Calculated properties

Calculations on the reaction Ru(C2H5)Cp(CO)2* → Ru(C2H5)(CO)2* + (Cp)* on Ru(10-11) with r2SCAN+rVV10//rev-vdW-DF2 (remark: this method puts whole depositions too far uphill) yield a reaction energy with each species adsorbed separately of -1.71 eV.
Calculations on a Zn substitutional on Mg in rocksalt magnesium oxide (charge +1, spin 1/2, about D2h symmetry, nucleus: Mg with 6 O at 2.06 to 2.23 Å, 2.23 Å from the atom with the most spin, mean of 2 alike) with HSE06 (remark: the isotropic part lacks core polarization) yield a smallest-magnitude principal value of the ²⁵Mg hyperfine tensor of 1.05 MHz, a magnesium-25 hyperfine interaction along the principal axis of second-strongest coupling of 1.87 MHz and a ²⁵Mg HFC principal component A_ii (largest in magnitude) of 1.87 MHz.
Calculations on polar orthorhombic (Pca21) HfO2 with uncompensated vacancies on 1.56% of the O sites ((001) film at 0% biaxial strain, Hf32O63 cell, lowest unconstrained path found for polarization reversal in 32 formula units) with PBEsol (remark: not checked against measurements; a path that begins at a vacancy wasn't tried) yield a barrier height for polarization switching of 34.5 meV per formula unit.
With r2SCAN+rVV10//rev-vdW-DF2, we obtain for the reaction 2 CoCp(CO)2(g) + 9 AlH3(N(CH3)3)(g) → Co2Al9(s) + 9 N(CH3)3(g) + 2 CH3CHCH2(g) + 2 C2H4(g) + 4 CO(g) + 17/2 H2(g) (remark: this method missed its lab check, putting depositions too far uphill) an electronic reaction energy ΔE_r of -1.42 eV, a reaction Gibbs energy at 200 °C with all gaseous species at partial pressures of 1 bar of -10.39 eV, a reaction Gibbs energy at 300 °C with all gaseous species at partial pressures of 1 bar of -12.25 eV and a reaction Gibbs energy at 400 °C with all gaseous species at partial pressures of 1 bar of -14.12 eV.
With rev-vdW-DF2, we obtain for Hf(NH)F* dissociation to Hf(NH)* + F* on the HfN(100) surface exposing both Hf and N (remark: this method missed its lab check) an activation barrier relative to the adsorbed reactant of 1.44 eV.
With PBEsol on HSE06 geometries, we obtain for a Ti–C defect pair (Ti_Si–C_Si) in β-silicon nitride (charge +1, spin 1/2, about C1 symmetry, nucleus: Si with 4 N at 1.72 to 1.73 Å, 1.72 Å from the atom with the most spin, the lower in isotropic coupling's size of 2 such) an integrated spin magnetization in the atom's Voronoi volume of 0.011 electrons.
Calculations on a free-standing [100] nanowire (d = 1.15 nm) of OsSi (osmium monosilicide) (space group Pm-3m) (24-atom Os12Si12 repeat unit) with r2SCAN (remark: not checked against measurements; magnetic here, unlike the bulk, perhaps spuriously) yield a formation energy per atom relative to the parent bulk crystal at 0 K of 0.678 eV atom⁻¹ and a (E − E_bulk)/A at 0 K (A the nominal surface area) of 2.46 J/m^2.
With transition-state theory on rev-vdW-DF2//r2SCAN+rVV10, we obtain for the reaction (O)2Si(OEt)2* + H2O → (O)2Si(OH)(OEt)* + EtOH (co-reactant's ligand exchange; following O-H* + Si(OEt)4 → O-Si(OEt)3* + EtOH and then O-H* + O-Si(OEt)3* → (O)2Si(OEt)2* + EtOH; the grafted Si is bonded to two O of the surface) on amorphous SiO2 with a surface OH density of 4.1 nm⁻² (computational cell spanning 1.45 nm^2) (remark: r2SCAN+rVV10 missed its lab check on barriers; one patch of a glass that a learned potential made) a log10 of the barrier-crossing rate in s⁻¹ per vacant site from the gas phase at 100 °C and 1 Torr of -7.7, a log10 of the barrier-crossing rate in s⁻¹ per vacant site from the gas phase at 200 °C and 1 Torr of -5.9, a log10 of the barrier-crossing rate in s⁻¹ per vacant site from the gas phase at 300 °C and 1 Torr of -4.8, a log10 of the barrier-crossing rate in s⁻¹ per vacant site from the gas phase at 400 °C and 1 Torr of -4.0, a log10(k/s⁻¹) from the adsorbed state at 100 °C of -3.3 and a log10(k/s⁻¹) from the adsorbed state at 200 °C of -0.4.